TASK on r2SCAN geometries predicts that Si3Ge:As (P-4m2, [As] = 7.5×10²⁰ cm⁻³, 6.25% of Ge sites) (ordered alloy, periodic array of neutral dopants, at the undoped r2SCAN lattice, no spin-orbit coupling) (remark: not checked against measurements; the sampled k-points may miss some valleys) has an εF − εc of 0.513 eV.
TASK on r2SCAN geometries gives Si-doped GaN (P63mc, 6.25% of Ga sites substituted, 2.7×10²¹ cm⁻³) (periodic array of neutral dopants, at the undoped r2SCAN lattice, no spin-orbit coupling) (remark: not checked against measurements) an EF relative to the CB edge (undoped host, rigid bands, equal number of added electrons) of 1.897 eV and a rigid-band DOS at EF of the host at the same n-type carrier concentration of 3.5e+21 per eV per cm³.